Computed values

non-crystalline InGaZnO4 formed by cooling at 3 kelvin per picosecond, O atom (bonded to 2 In and 2 Zn; 3.23 Å from the defect) at an O vacancy (charge +2; the missing O was bonded to 2 In and 1 Zn; nearest metals In at 2.2 Å, Zn at 2.5 Å, Ga at 2.9 Å, In at 3.4 Å and Zn at 3.5 Å) / LAK on r2SCAN geometries (remark: such values missed their lab check; a learned potential made the glass) / ¹⁷O C_Q -2.68 MHz